Calculated properties

compound & symmetry & system & theory & remark & result \\
\hline
β-Ga2O3 & C2/m & C on O's site, on the O site with 3 Ga neighbours at a mean 1.91 Å, net spin 1 μB at charge +3 and 0 μB at charge +2, in a metastable form at charge +3 & HISS & it has rearranged away from the named sites; one charge is never the lowest (negative U); such barriers missed their lab check, and real ones can be far lower & classical barrier to electron trapping by the defect in charge state +3, from configuration-coordinate curves 0.33 eV; electron capture barrier from Marcus theory (initial charge state +3) 0.39 eV \\
MFM capacitor at V = 0 (film: Pca21 Hf$_{0.5}$Zr$_{0.5}$O$_{2}$ (001), both electrodes: TiN (111) with Ti termination) & - & 8 cation planes thick, ordered alloy, rock-salt TiN strained to fit the film, abrupt single-domain model, polarization counted from cubic fluorite, polarized from bottom to top, with one O vacancy in the outermost layer at the top interface, one per 79 Å², neutral cell & LDA on r2SCAN+rVV10 geometries & not checked against measurements; the film became distorted at an interface & uncorrected vacancy formation energy referenced to O$_{2}$ at 0 K 5.76 eV \\
alpha-quartz silica & P3$_{2}$21 & As-Ge pair ($\mathrm{As_{Si}}$–$\mathrm{Ge_{Si}}$), q = 0, S = 1/2, approximately C1 symmetry & r2SCAN on HSE06 geometries & this charge is never the stable one & sum of As atomic spin populations 0.36 electrons; sum of Ge atomic spin populations 0.00 electrons; sum of O atomic spin populations 0.64 electrons; sum of Si atomic spin populations 0.01 electrons \\
clean W(110) & - & reaction HfCl4 → HfCl3* + Cl* at a full inhibitor layer of trichloro(propyl)silane (bound by Si(nPr)Cl3 → SiC3H7* + 3 Cl*; 1.3 per nm²), 1.48 nm² of surface per supercell & r2SCAN+rVV10 & not checked against measurements; from a constrained structure, not a true saddle; the inhibitors move aside, over an unknown barrier & E$_{TS}$ relative to the separated reactants -1.67 eV; transition-state destabilization by the inhibitor (positive if raised), inhibited minus uninhibited surface at their respective best sites 1.35 eV \\
gas-phase ion-pair formation e⁻ + (CH2SiH3)2 → CH2SiH3⁺ (rearranged) + CH2SiH3⁻ + e⁻ & - & parent molecule: 1,4-disilabutane & CCSD(T)//ωB97X-D3(BJ) & not checked against measurements & thermochemical threshold E$_{th}$(0 K) 9.49 eV \\
amorphous oxide with a metal composition of In:Ga:Zn = 10:1:1 & - & O atom (bonded to 2 In, 1 Ga and 1 Zn; 3.35 Å from the defect) at interstitial H (charge -1; as a hydroxyl; nearest metals In at 2.5 Å, In at 2.8 Å, In at 2.8 Å, Ga at 2.8 Å and Zn at 2.9 Å) & HSE06 on r2SCAN geometries & such values missed their lab check; a learned potential made the glass; it may ionize in a larger cell; metals trap two of the electrons, and in HSE06 such forms are almost never as stable as charge +1; includes a lasting rearrangement of the glass & ¹⁷O C_Q 2.13 MHz \\
β-phase Si$_{3}$N$_{4}$ (0001) surface with areal densities of 6.0 NH$_{2}$/nm² and 6.0 NH/nm² & - & band of the antisymmetric N-H stretch of NH2 bonded to Si (one mode per cell) at the reacting site before the step N-MoF5* + N2H4 → N-MoF4(NHNH2)* + HF (earlier: MoF6 binds at N-H and loses F as HF; one surface proton had also moved), computational cell 1.5 nm² in area & rev-vdW-DF2 & not checked against measurements & infrared intensity per cell for polarization perpendicular to the surface 0.7 km/mol \\
Ti_Mo defect 1.2 Å beneath the Si-terminated hexagonal MoSi$_{2}$(10$\bar{1}$1) surface & - & - & BEEF-vdW on rescaled rev-vdW-DF2 geometries & the same calculation in rev-vdW-DF2 missed its lab check on pure metals & energy to replace one molybdenum atom with titanium using the elemental solids as reservoirs -0.16 eV; ΔE$_{seg}$ (this site minus the equivalent site at 4.6 Å depth) 0.09 eV \\
Cu/Cu(111), single adatom at a B-type step with alternating Cu and Mg edge atoms & - & - & transition-state theory on PBEsol with r2SCAN+rVV10's prefactor & the same calculation in r2SCAN+rVV10 missed its lab check on barriers; the adatom is metastable, as it's lower once it enters or rearranges the surface; the added element's arrangement is assumed; the prefactor is assumed, and may be tenfold off; only a scale, as the barrier is under 3 kT & exchange rate per path for step descent at 400 °C 1.1e+11 s⁻¹ \\
reaction Si(OH)$_{3}$-OAl(OH)$_{2}$(H$_{2}$O) + HF (aqueous Si–O cleavage, Al silicate cluster model) & - & 3 additional explicit water molecules, 1 M etchant, associative mechanism & ωB97M-V/SMD//B3LYP-D4 & this method missed its lab check; includes the metal's uptake of water; the metal may hold too few waters; forms with a further bridge, which can be much lower, were left out & electronic energy ΔE of the third reaction intermediate (adduct) measured from the separated reactants -50.7 kJ/mol; electronic energy of the fourth transition state relative to the separated reactants (2 H transfers) -36.3 kJ/mol; ΔE(INT4, adduct) vs. separated reactants -71.6 kJ/mol; ΔE$_{el}$(TS5, Si–O cleavage) vs. separated reactants -54.9 kJ/mol; electronic energy of the product complex relative to the isolated reactants -77.0 kJ/mol \\
monoclinic IGZO & P2/m & W-vacancy pair ($\mathrm{W_{In}}$–$\mathrm{V_{Zn}}$), Ga and Zn ordered in rows, charge +1, on the In site with 6 O at 2.17 to 2.23 Å, atom: O with 1 W at 1.82 Å and 2 In at 2.24 to 2.28 Å, 1.8 Å from the defect & r2SCAN meta-GGA & - & O Bader charge q (ground state) -1.06 e; Bader charge difference Δq of O (defective minus pristine crystal) 0.22 e \\
Ga–Os pair (neutral atoms, isolated) & - & lowest-energy state found, separate α and β spatial orbitals & scalar-relativistic r2SCAN & - & number of excess majority-spin electrons at a distance of 0.35 Å 1; number of excess majority-spin electrons at a distance of 0.4 Å 1; number of excess majority-spin electrons at a distance of 0.45 Å 1; number of excess majority-spin electrons at a distance of 0.5 Å 1; number of excess majority-spin electrons at a distance of 0.6 Å 1; number of excess majority-spin electrons at a distance of 0.7 Å 1 \\
reaction Ni(acac)* → Ni(CH3C(O)CC(CH3)O)* + H* on Al/Ni-terminated NiAl(110) & - & acac: acetylacetonate & rev-vdW-DF2 & the barrier may be too low, as DFT didn't follow the whole path & carbon-hydrogen distance in the activated complex (bond being broken) 1.61 Å; ν$_{imag}$ of the transition state (magnitude, slab frozen) 684 cm⁻¹; Bader charge on the adsorbate in the transition state (net) -1.09 e; ZPE correction to E$_{a}$,fwd -0.18 eV \\
process e⁻ + CoF(OH) → CoF⁻ + OH (DEA, gas phase) & - & - & ωB97M-V//ωB97X-D3(BJ) & not checked against measurements & thermochemical threshold E$_{th}$(0 K) 2.80 eV \\
rutile tin dioxide & P4$_{2}$/mnm & F-vacancy pair ($\mathrm{F_{O}}$–$\mathrm{V_{Sn}}$), lowest formation energy configuration for each q & HSE06 hybrid DFT & not checked against measurements & relaxation volume of the defect with charge -2, electron chemical potential at the VBM 8.1 Å³; relaxation volume of the defect with charge -2, electron chemical potential at the CBM -9.5 Å³ \\
single Au atom adsorbed on the H-passivated Si(100)-2×1 surface with one H per dimer atom & - & - & transition-state theory on r2SCAN+rVV10 & this method missed its lab check on barriers; a lower route may have been missed; it has partly or wholly broken a bond of the surface; the prefactor is assumed, and may be tenfold off & site-to-site jump frequency per path along the second-easiest direction at 25 °C 1.6e-06 s⁻¹; site-to-site jump frequency per path along the second-easiest direction at 100 °C 0.011 s⁻¹; site-to-site jump frequency per path along the second-easiest direction at 250 °C 280 s⁻¹; site-to-site jump frequency per path along the second-easiest direction at 400 °C 83000 s⁻¹ \\
delta-Ni$_{2}$Al$_{3}$ & P$\bar{3}$m1 & (11$\bar{2}$0)-oriented single crystal, current in the (11$\bar{2}$0) plane at 90° to [0001], completely diffuse boundary scattering at the surfaces & r2SCAN + a Boltzmann size-effect model & not checked against measurements; its bulk resistivity comes from a calculation that missed its lab check & ρ$_{film}$ (5 nm, 295 K) 13.3 μΩ-cm; ρ$_{film}$ (10 nm, 295 K) 9.49 μΩ-cm; ρ$_{film}$ (20 nm, 295 K) 7.15 μΩ-cm \\
the reaction CHNH* → CH* + NH* on Si-terminated TiSi(210) (axes b < c < a) & - & - & optB88-vdW//rev-vdW-DF2 & not checked against measurements & energy of reaction with all species adsorbed separately -0.88 eV \\
GaN (wurtzite), Li content 4.17% and Ti content 8.33% of cation sites & - & no applied stress, one SQS realization with cell contents Ga$_{42}$Ti$_{4}$Li$_{2}$N$_{48}$ & r2SCAN+rVV10 & - & average Born effective charge of N perpendicular to the c axis -2.68 e; average Born effective charge of N, ∥ c -2.82 e \\
hydroxylated alpha-phase Al$_{2}$O$_{3}$ (0001) with 15.3 × 10¹⁴ bridging OH groups per cm² & - & O atom (in CH3O3S; bonded to S, and to Al of the surface; accepting an H bond from O) of the adsorbed product of the step OH* + MeSO3H → O3SMe* + H2O, adsorbate coverage of 0.73 per nm² & r2SCAN on r2SCAN+rVV10 geometries & the product may have lower forms & ground-state QTAIM charge of O -1.45 e; Bader charge of O with the core hole (hole charge included) -0.84 e; Bader electrons gained by the adsorbate upon core-hole creation (overestimates the charge transfer) 0.14 \\
perovskite TbScO3 & - & stress-free, space group Pnma, pseudocubic axes a ≤ b ≤ c, single domain at 0 K and fixed strain & r2SCAN+rVV10 with PBEsol's Born charges and ε∞ & - & a-axis static dielectric constant 23.1; b-axis static dielectric constant 23.1; static dielectric constant along c 28.6 \\
O-site Cl dopant in amorphous InGaZnO (In/Ga/Zn = 1/1/2) & - & on the O site with neighbors Zn (1.93 Å), Zn (2.01 Å), In (2.08 Å) and Zn (2.11 Å) in the pristine host & r2SCAN meta-GGA & a learned potential made the glass; not checked against measurements; one site in one model & energy change on filling the oxygen vacancy from ½Cl$_{2}$ (charge 0 before and +1 after, Fermi level at the conduction band edge, negative if favourable) -1.94 eV; energy change on filling the oxygen vacancy from ½Cl$_{2}$ (charge +2 before and +1 after, Fermi level at the conduction band edge, negative if favourable) -2.14 eV \\
the gas-phase dissociative ionization e⁻ + ZrCp → Zr⁺ + Cp + 2 e⁻ & - & - & r2SCAN-D4//ωB97X-D3(BJ) & not checked against measurements; a ground state's spin is unsure; an atom's spin-orbit lowering may be too small & thermochemical threshold E$_{th}$(0 K) 10.65 eV \\
amorphous In-Ga-Zn oxide (In:Ga:Zn = 2:1:1) & - & Ga atom (with a share of the trapped electrons; neighbours O at 1.84, 1.98 and 2.01 Å; nearest metal Zn at 2.45 Å; 1.68 Å from the defect) at an O vacancy (charge 0; the missing O was bonded to 1 In, 1 Ga and 1 Zn; nearest metals Zn at 1.5 Å, Ga at 1.7 Å, In at 2.1 Å, Ga at 2.9 Å and Zn at 3.5 Å) & LAK ΔSCF on r2SCAN geometries & not checked against measurements; a learned potential made the glass & Ga 2p core-level shift (CLS) from the mean Ga binding energy in the pristine film -0.19 eV \\
Ru(chd)(CO)3 adsorbed on Ru(10-11) & - & chd: 1,3-cyclohexadiene & RPBE//rev-vdW-DF2 & the same calculation in rev-vdW-DF2 missed its lab check on binding energies; some starts fell apart, so it may be short-lived & ΔG of adsorption at 200 °C and a pressure of 10 Pa, harmonic adsorbate model -0.13 eV; ΔG of adsorption at 300 °C and a pressure of 10 Pa, harmonic adsorbate model 0.19 eV; ΔG of adsorption at 400 °C and a pressure of 10 Pa, harmonic adsorbate model 0.51 eV \\
AlN (wurtzite), Zn content 25% and Hf content 25% of cation sites & - & zero stress, one Al$_{24}$Zn$_{12}$Hf$_{12}$N$_{48}$ SQS supercell, coherent switching path through the planar layered-hexagonal structure & DFT (PBEsol) & not checked against measurements & barrier height for polarization switching 90.1 meV per formula unit; energy difference between the reversed and initial states at fixed dopant positions -6.8 meV per formula unit; P$_{s}$ along c (ΔP/2) 109.4 μC/cm² \\
the aqueous cleavage of the Si-N bond of SiH(OH)2-NHSiH3 (a cluster model of silicon nitride) by HF2⁻ & - & 3 further explicit waters, etchant at 1 mol/L, associative path & ωB97M-V/SMD//B3LYP-D4 & this method missed its lab check & Gibbs free energy of the reactant complex relative to the separated reactants at 25 °C 14.7 kJ/mol; G(TS1) − G(separated reactants) for Si–F formation at 25 °C 44.7 kJ/mol; ΔG of the first intermediate (adduct) vs. separated reactants at 25 °C 31.0 kJ/mol; G$_{rel}$ of the 2nd TS (2 H transfers, T = 25 °C, zero at isolated reactants) 56.3 kJ/mol; ΔG of the second intermediate vs. separated reactants (adduct, 25 °C) -3.7 kJ/mol; product-complex free energy at 25 °C, referenced to the free reactants -23.5 kJ/mol \\
(11-21) twin boundary in WC-type WC & - & - & r2SCAN + Landauer transport & this method missed its lab check on pure metals' clean boundaries & Sharvin-corrected specific resistance 4.76 fΩ m²; mean electron reflection probability 56.6 %; ballistic Landauer conductance per unit area 0.1190 ×10¹⁵ S/m² \\
zinc blende indium phosphide & F$\bar{4}$3m & Rh substitutional on In & DD-RSH-CAM & - & lowest value of q among the stable charge states -1 e \\
zinc blende boron phosphide & F$\bar{4}$3m & In substitutional on B, chemical potentials referenced to the elemental phases & r2SCAN with HSE06 band edges & not converged with the cell's size; not checked against measurements & E$_{form}$ (E$_{F}$ at midgap) 4.63 eV; favored charge state for the Fermi level at the gap center 0.00 e \\
phosphorus at the Σ3 (112)[1$\bar{1}$0] symmetric tilt grain boundary in fcc iridium & - & preferred interstitial site, areal solute density 1/0.72 nm⁻² & r2SCAN meta-GGA & this method missed its lab check & energy change on moving the solute from a substitutional site in bulk Ir to the segregation site -1.37 eV \\
InP (F-43m) with Te on 3.12% of the P sites (6.1×10²⁰ cm⁻³) & - & periodic array of neutral dopants, at the undoped r2SCAN+rVV10 lattice & r2SCAN meta-GGA & the same calculation in HSE06 missed its lab check & optical effective mass change with SOC relative to the value without SOC (undoped host, rigid bands, equal electron count) 1 % \\